Calculated properties

Gd3Y13O24 (P1) by r2SCAN with the gap of HSE06, with independent particles → film k at 193 nm 0.22, film refractive index at 193 nm 2.55
Sc2IrZn (Fm-3m) by DFT-r2SCAN → phonon-limited resistivity at 300 K along the most conductive direction (r2SCAN) 17.28 μΩ·cm, r2SCAN electrical resistivity anisotropy ratio (max/min) 1.00, phonon contribution to the resistivity at 77 K (Ziman formula, r2SCAN meta-GGA) 3.04 μΩ·cm, r2SCAN relative temperature coefficient of the electron-phonon resistivity, d(ln ρ)/dT, at 300 K 0.359 % per K, electron transport lifetime τtr at 300 K (Drude model, r2SCAN) 12.0 fs, plasma energy ħω_p (r2SCAN) 4.86 eV
K3Pb5ThF17(01-3) (P1) by DFT-r2SCAN → surface energy per unit area 0.39 J m⁻²
La4Os6O19 (I23) by DFT-r2SCAN → magnetic moment 0.07 μ_B/atom
Pr2SnSb4 (Immm) by DFT-r2SCAN → cell volume per atom 31.2 A^3/atom
InBi (I41md) by DFT-r2SCAN → magnetic moment 0.00 μ_B/atom
BiFeF6 (R3) by a learned potential, harmonic, on a structure that the potential relaxed and DFT didn't → lowest Γ-point optical phonon frequency from a machine-learned potential (negative if imaginary) -35 cm⁻¹, ω_max(Γ) (MLIP, no LO-TO splitting) 578 cm⁻¹, lowest phonon frequency at cell-doubling wavevectors from a machine-learning potential (negative if imaginary) -38 cm⁻¹, frequency of the most unstable phonon mode with a machine-learned interatomic potential (negative, or 0 if all modes are stable) -57 cm⁻¹, upper limit of the phonon spectrum predicted by an ML potential 614 cm⁻¹
AgScO2 (R-3m) by DFT-r2SCAN → cell volume per atom 12.5 A^3/atom
SiBS3 (Cmc21) by HSE06+D3 → formation energy per atom -0.61 eV/atom
Bi2MnTiO6 (R3) by DFT-r2SCAN → largest site-resolved magnetic moment 4.04 μ_B, μ_0M_s 0.00 T, E(lowest non-FM order) − E(FM) -3 meV per magnetic atom
AgCu2PSe4 (I-42m), temperature: 600, bands: hse06, carriers: holes, doping: 19 by strained cells' stresses (r2SCAN) → longitudinal modulus M passed to AMSET 91 GPa
Mg3Te2Se2 (P21/c) by HSEsol, of the electrons alone, at long wavelengths → linear birefringence 0.126, RI 2.391
CsZnIn2P3 (Ama2) by DFT-r2SCAN → density ρ 4.70 g/cm^3, decomposition energy ΔEd (compound minus competing phases) -18 meV/atom, E_coh per atom 2.91 eV/atom
MgSi2O5 (P2/c) by DFT-r2SCAN → density ρ 2.31 g/cm^3, decomposition energy ΔEd (compound minus competing phases) 46 meV/atom, E_coh per atom 6.16 eV/atom
Zr3Mo2Ge3 (P63/mcm) by DFT-r2SCAN → density ρ 8.00 g/cm^3, decomposition energy ΔEd (compound minus competing phases) 73 meV/atom, E_coh per atom 5.64 eV/atom, DOS at EF 0.45 per eV per atom
PaUTi (C2/m) by DFT-r2SCAN → density ρ 14.25 g/cm^3, decomposition energy ΔEd (compound minus competing phases) 12 meV/atom, E_coh per atom 5.55 eV/atom, DOS at EF 0.86 per eV per atom